First-principles data

Crystal  Symmetry  System  Theory  Remark  Result
wurtzite CdSe  P63mc  +1.5% shear strain between [11-20] and [1-100]  DFT-LDA  -  strain-induced change in total energy 0.294 meV/atom; shear stress 0.232 GPa
Hf3ZrO8  P-4m2, no. 115  +1.5% [100] uniaxial strain, lateral dimensions fixed  PET-OMat-S+D3(BJ) (machine-learned potential)  -  strain-induced change in total energy 2.855 meV/atom; stress along the uniaxial loading direction (positive for tension) 5.437 GPa
Mo2SSe3  P3m1  +1% biaxial strain in the (0001) plane  GFN1-xTB (tight binding)  doubtful: it relaxed to a cell whose proportions differ from the given one's by over 8%  strain-induced change in total energy 1.817 meV/atom; ⟨σ∥⟩ (tension positive) 1.508 GPa
SiC3  Imm2, no. 44  uniaxial strain ∥ [100]: +1%  Tersoff (force field)  doubtful: it relaxed to a cell whose proportions differ from the given one's by over 8%  strain-induced change in total energy 15.99 meV/atom; stress along the uniaxial loading direction (positive for tension) 50.42 GPa
GeSi3  Fmm2, no. 42  under biaxial strain of +1% in the (100) plane  DFT-LDA  -  strain-induced change in total energy 2.325 meV/atom; ⟨σ∥⟩ (tension positive) 1.740 GPa
KAgBr2  P-3m1  +0.75% biaxial strain in the (0001) plane  DFT (PBEsol)  -  strain-induced change in total energy 0.395 meV/atom; ⟨σ∥⟩ (tension positive) 0.335 GPa
NbWMo2Se8  Pmm2  -1.5% biaxial strain in the (010) plane  rev-vdW-DF2  -  strain-induced change in total energy 6.242 meV/atom; ⟨σ∥⟩ (tension positive) -3.150 GPa
Co3NiSi8  Cmmm, no. 65  under biaxial strain of -4.5% in the (001) plane  MACE-MPA-0 (machine-learned potential)  -  strain-induced change in total energy 63.69 meV/atom; ⟨σ∥⟩ (tension positive) -18.23 GPa
Ni3Cu5  P2/m, no. 10  under biaxial strain of +0.75% in the (010) plane  SevenNet-0 (machine-learned potential)  -  strain-induced change in total energy 0.769 meV/atom; ⟨σ∥⟩ (tension positive) 1.447 GPa
Au5Ag6In3  P3m1, no. 156  under biaxial strain of -2.25% in the (0001) plane  PET-OMat-S (machine-learned potential)  -  strain-induced change in total energy 5.470 meV/atom; ⟨σ∥⟩ (tension positive) -2.026 GPa
GeSiO4  P-421m  +2.4% biaxial strain in the (100) plane  DFT (PBEsol)  doubtful  strain-induced change in total energy 14.57 meV/atom
L10 FePt  -  (001)-plane biaxial strain: +1%, cell clamped out of plane  MEAM (force field)  -  strain-induced change in total energy 4.215 meV/atom; ⟨σ∥⟩ (tension positive) 4.928 GPa
Mo4S3Te5  Cm  -2.25% uniaxial strain along [100]  rev-vdW-DF2  -  strain-induced change in total energy 1.936 meV/atom; stress along the uniaxial loading direction (positive for tension) -1.221 GPa
2H-WSe2  -  under biaxial strain of +3.6% in the (0001) plane  DFT-LDA  -  strain-induced change in total energy 35.38 meV/atom; ⟨σ∥⟩ (tension positive) 7.838 GPa
In2Ga2Se3Te  P3m1, no. 156  under biaxial strain of -1.5% in the (0001) plane  PET-OMat-S+D3(BJ) (machine-learned potential)  -  strain-induced change in total energy 3.190 meV/atom; ⟨σ∥⟩ (tension positive) -1.221 GPa
hcp Cu  P63/mmc  +1.5% biaxial strain in the (10-10) plane  GFN1-xTB (tight binding)  -  strain-induced change in total energy 1.932 meV/atom; ⟨σ∥⟩ (tension positive) 1.283 GPa
Cd7Si  P4/mmm, no. 123  uniaxial strain ∥ [001]: +0.5%  DFT (PBEsol)  doubtful: the k-mesh, or the interpolation on it, may be too coarse  strain-induced change in total energy 0.059 meV/atom
CoNi3Si8  R-3m  -1% uniaxial strain along [100]  GFN1-xTB (tight binding)  -  strain-induced change in total energy 0.302 meV/atom; stress along the uniaxial loading direction (positive for tension) -0.720 GPa
SnCdSe2  -  2D slab, uniaxial strain of +3% parallel to the shortest primitive vector  MACE-MPA-0+D3(BJ) (machine-learned potential)  -  strain-induced change in total energy 3.136 meV/atom; uniaxial stress (tension positive) 0.575 N/m
NaNbO3  R3m, no. 160  (0001)-plane biaxial strain: +2.4%, cell clamped out of plane  DFT (PBE)  -  strain-induced change in total energy 12.82 meV/atom; ⟨σ∥⟩ (tension positive) 6.424 GPa
Ru4Pt2NiAl7  P4mm, no. 99  uniaxial strain ∥ [110]: +1.2%  MACE-MPA-0 (machine-learned potential)  -  strain-induced change in total energy 1.536 meV/atom; stress along the uniaxial loading direction (positive for tension) 3.003 GPa
A15 Nb3Al  Pm-3n, no. 223  (110)-plane biaxial strain: +1%, cell clamped out of plane  DFT (PBEsol)  doubtful  strain-induced change in total energy 1.606 meV/atom
Mn2IrCu  Pmmm, no. 47  uniaxial strain ∥ [100]: +2.4%  PET-OMat-S (machine-learned potential)  -  strain-induced change in total energy 4.108 meV/atom; stress along the uniaxial loading direction (positive for tension) 4.003 GPa
CsCaI2Br  Pmmm  -1% biaxial strain in the (001) plane  DFT (PBEsol)  -  strain-induced change in total energy 1.083 meV/atom; ⟨σ∥⟩ (tension positive) -0.405 GPa
InGaN2  Pmn21  +2% uniaxial strain along [010], other dimensions held  GFN1-xTB (tight binding)  -  strain-induced change in total energy 2.727 meV/atom; stress along the uniaxial loading direction (positive for tension) 2.864 GPa
MgPbS2  Pmmn, no. 59  +2% [100] uniaxial strain, lateral dimensions fixed  MACE-MPA-0 (machine-learned potential)  -  strain-induced change in total energy 2.843 meV/atom; stress along the uniaxial loading direction (positive for tension) 1.972 GPa
MgZnO2  Pmma, no. 51  under biaxial strain of -1% in the (100) plane  PBE+D3(BJ)  -  strain-induced change in total energy 1.891 meV/atom; ⟨σ∥⟩ (tension positive) -2.600 GPa
InGaAl2Se6  R3, no. 146  under biaxial strain of +2.4% in the (0001) plane  LAK  doubtful: the cell isn't fully relaxed  strain-induced change in total energy 12.50 meV/atom; ⟨σ∥⟩ (tension positive) 3.556 GPa
Mn3Co3S8  R-3m  +1.2% biaxial strain in the (0001) plane  MACE-MPA-0 (machine-learned potential)  -  strain-induced change in total energy 2.052 meV/atom; ⟨σ∥⟩ (tension positive) 1.764 GPa
HfWO4  P4/mmm, no. 123  +1.5% [001] uniaxial strain, lateral dimensions fixed  MACE-MPA-0 (machine-learned potential)  -  strain-induced change in total energy 4.021 meV/atom; stress along the uniaxial loading direction (positive for tension) 7.831 GPa
MgSiN2  P3m1, no. 156  (0001)-plane biaxial strain: +1.5%, cell clamped out of plane  RPBE  -  strain-induced change in total energy 5.461 meV/atom; ⟨σ∥⟩ (tension positive) 5.154 GPa
Ga4P3As  Cm, no. 8  uniaxial strain ∥ [010]: -3%  PET-OMAD-S (machine-learned potential)  -  strain-induced change in total energy 6.945 meV/atom; stress along the uniaxial loading direction (positive for tension) -3.663 GPa